r²SCAN predicts that rhombohedral Cr₃FeS₆ (space group R3̄, rhombohedral) has an atomic volume of 17.5 Å³/atom.
r2SCAN+rVV10 predicts that orthorhombic BiCl₆Lu (space group Pmn2₁, orthorhombic) has an atomic volume of 24.0 Å³/atom.
r²SCAN gives ScTaB3 (space group Cmcm) (no spin) an atomic volume of 10.4 Å³/atom.
r²SCAN gives monoclinic O₅Tl₄W (space group P2₁, monoclinic) an atomic volume of 24.8 Å³/atom.
r²SCAN gives CsMgSb (space group P4/nmm) an atomic volume of 36.7 Å³/atom.
r²SCAN gives ZnNiF4 (space group P21/c) an atomic volume of 10.3 Å³/atom.
r²SCAN gives LaCu4Zn (space group P-6m2) an atomic volume of 16.0 Å³/atom.
r²SCAN gives cubic B₆Co₂₁MnMo (space group F4̄3m, cubic) an atomic volume of 9.7 Å³/atom.
r2SCAN+D4 predicts that monoclinic Cl₆O₇S₄ (space group C2, monoclinic) has an atomic volume of 20.0 Å³/atom.
PBE predicts that orthorhombic Pd₂Pt₆Rh (space group Immm, orthorhombic) has an atomic volume of 15.4 Å³/atom.
r2SCAN+rVV10 gives K2Na2PdH4 (space group I4mm) an atomic volume of 17.6 Å³/atom.
r2SCAN+rVV10 predicts that tetragonal CoF₆K₂V (space group I4/mmm, tetragonal) has an atomic volume of 13.4 Å³/atom.